cesium lead iodide (Cmcm, no. 63) was studied in AM05, where its calculated smallest valence-to-conduction band gap at the same k-point equals 2.361 eV. Within DFT (LDA), BaSrTe2 (P4/mmm) is found to have a c33 of 91.58 GPa, a c44 of 12.89 GPa, a polycrystalline Poisson's ratio ν (Hill average) of 0.262, an aggregate compressional wave velocity VP of 3.515 km s⁻¹, a transverse wave speed cT in a polycrystalline solid of 1.996 km s⁻¹ and a Debye characteristic temperature from elastic data of 196.6 K. Ag2 Bi1 K3 Na1 Sb1 (Imm2, no. 44) was studied in LAK (remark: doubtful: it includes the strain energy of another functional's geometry), where its E_f equals -0.41 eV/atom. Within PBEsol+DMFT, spinel ZnTi2O4 (+2% biaxial strain in the (111) plane) is found to have a largest paramagnetic-state d-shell local moment at long times of 0.504 Bohr magnetons, a max. d-shell μ_inst of 1.369 Bohr magnetons and an effective mass enhancement of 1.827. WZ gallium arsenide (+1.8% shear strain between [0001] and [1-100]) was studied in hybrid DFT (HSE06), where its lowest photon energy hν with α ≥ 10 μm⁻¹ equals 2.792 eV, its 589 nm reflectivity equals 30.10 %, its refractive index n (λ = 589 nm) equals 3.424, its Im(ñ) at 589 nm equals 0.155, its refractive index n (λ = 193 nm) equals 1.931 and its Im(ñ) at 193 nm equals 2.914. As measured, unstrained GaAs (F-43m) has a refractive index of 3.37 (at 1600 nm). Within hybrid DFT (HSE06), Bi1 Br6 Cs2 In1 (Fm-3m, no. 225) is found to have an average electron effective mass of 0.19 m_0. Ba3 Bi1 Na3 Sb2 (P-62m, no. 189) was studied in hybrid DFT (HSE06), where its calculated energy gap equals 1.26 eV. Within DFT (r2SCAN), Al4 S1 Se1 Si2 (I-42m, no. 121) is found to have a total energy with respect to the I-4-ordered phase of 15.81 meV per atom.